compound  space group  system  theory  result
Ca6MoO8  I4/mmm  O 1s core level  HSE06  binding energy from the valence band top 528.46 eV
cubic ordered In0.875Al0.125P  F-43m  Al 2p3/2 core-level photoemission  HSE06  binding energy from the valence band top 72.88 eV
trigonal SrNb2O6  P-31m  Nb 3d5/2 core-level photoemission  HSE06  binding energy from the valence band top 202.91 eV
perovskite YGaO3  Pnma  Y 3d5/2 core level  HSE06  binding energy from the valence band top 153.18 eV
forsterite (Mg2SiO4)  Pnma  O 1s core-level photoemission  HSE06  binding energy from the valence band top 527.29 eV
BaMg2Sb2  P-3m1  Ba 3d5/2 core level  HSE06  binding energy from the valence band top 775.84 eV
rhombohedral B6O  R-3m  O 1s core-level photoemission, reference: IrO2, in space group 136  r²SCAN  binding energy from the valence band top 532.66 eV; binding energy shift 2.66 eV; initial state part of the shift 0.41 eV; screening part of the shift 2.24 eV
tetragonal Ba4Zr3TiO12  I4mm  Ba 3d5/2 core-level photoemission  HSE06  binding energy from the valence band top 773.14 eV
M'-type LuTaO4  -  O 1s core-level photoemission, reference: IrO2, in space group 136  r²SCAN  binding energy from the valence band top 527.95 eV; binding energy shift -2.05 eV; initial state part of the shift -3.67 eV; screening part of the shift 1.62 eV
rhombohedral BiFeO3  R3m  Bi 4f core-level photoemission, reference: bismuth, in space group 166  r²SCAN  binding energy from the valence band top 157.63 eV; binding energy shift 0.63 eV; initial state part of the shift -0.45 eV; screening part of the shift 1.08 eV
tetragonal Ba5Y8Mn4O21  I4/m  Y 3d5/2 core-level photoemission  r²SCAN+U  binding energy from the valence band top 156.79 eV
wurtzite-stannite Cu2ZnSnS4  -  S 2p3/2 core-level photoemission  HSE06  binding energy from the valence band top 161.38 eV
Ca3V2O8  C2/m  O 1s core level, reference: IrO2, in space group 136  r²SCAN  binding energy from the valence band top 527.83 eV; binding energy shift -2.17 eV; initial state part of the shift -3.61 eV; screening part of the shift 1.45 eV
hexagonal AgAlO2  P63/mmc  O 1s core-level photoemission  HSE06  binding energy from the valence band top 527.90 eV
CuAu-ordered GaSb0.5As0.5  -  Sb 3d core-level photoemission, reference: antimony, in space group 166  r²SCAN  binding energy from the valence band top 527.64 eV; binding energy shift -0.56 eV; initial state part of the shift -0.97 eV; screening part of the shift 0.41 eV
monoclinic Ba2VO(PO4)2  C2/c  P 2p core-level photoemission, reference: CoP, in space group 62  r²SCAN  binding energy from the valence band top 132.37 eV; binding energy shift 2.87 eV; initial state part of the shift 0.23 eV; screening part of the shift 2.64 eV